Calculated properties

1. InGaZnO<sub>4</sub> in a low-density amorphous state at 4.75 g/cm³, O atom (bonded to 1 Ga and 2 Zn at 1.84 to 1.94 Å), defect-free, quenched sample 1: LAK on r2SCAN geometries (remark: such values missed their lab check; a learned potential made the glass) ¹⁷O quadrupole coupling constant (C_Q) 4.86 MHz